When Hf3Ir2PdGaAl2 (space group Amm2) is calculated with MS-PBEl, the density of states within about 0.2 eV of the Fermi level is 0.425 states/eV per atom.